Ba₂Ga₃GeZn₄ (C222, no. 21), neutral missing gallium atom (5-fold site), 30-atom supercell, referenced to the pure elements / PET-MAD-S 1.6 (machine-learned potential) / energy of formation 1.42 eV
Ti2Te3 (R-3), neutral Ti vacancy (8-fold site), 30-atom cell, Te-rich / PBEsol / energy of formation -0.59 eV